First-principles data

Crystal, Symmetry, Case, Method, Result
Pt2CuZn, #123, "Cd at the Zn position, 1 out of 8", r²SCAN, lattice constant a 3.968 Å; lattice constant c 3.554 Å; mean distance from the doped site to its 12 nearest neighbours 2.758 Å; change in volume per atom 1.405 %
L12 PtCu3, -, "Li at the Cu position, 1 out of 24", r²SCAN, lattice constant a 3.682 Å; mean distance from the doped site to its 12 nearest neighbours 2.609 Å; change in volume per atom -0.074 %
YWN3, #6, "O at the N position (site 2 of 3), 1 out of 21", r²SCAN, lattice constant a 3.987 Å; lattice constant b 3.648 Å; lattice constant c 5.561 Å; mean distance from the doped site to its nearest neighbour 1.833 Å; change in volume per atom -0.914 %
CsRb3Cu2P2, Pm, "K substituting for Cs, 1 in 4", r²SCAN, lattice constant a 6.325 Å; lattice constant b 6.039 Å; lattice constant c 6.597 Å; mean distance from the doped site to its 16 nearest neighbours 3.765 Å; change in volume per atom -1.471 %
ordered Cs0.5Rb0.5NaS, #99, "Cd at the Na position, 1 out of 8", r²SCAN, lattice constant a 4.754 Å; lattice constant c 7.826 Å; mean distance from the doped site to its 4 nearest neighbours 2.857 Å; change in volume per atom 1.189 %
Re2SSe2Te, P-1, -, r2SCAN+D3(BJ), lattice constant a 6.644 Å; lattice constant b 6.722 Å; lattice constant c 6.806 Å
ditungsten trinitride, #8, "Sn at the W position (site 1 of 3), 1 out of 12", r²SCAN, lattice constant a 5.059 Å; lattice constant b 8.658 Å; lattice constant c 5.337 Å; mean distance from the doped site to its 6 nearest neighbours 2.169 Å; change in volume per atom 1.999 %
TaIrRhZn, #119, -, r²SCAN, lattice constant a 4.102 Å; lattice constant c 6.972 Å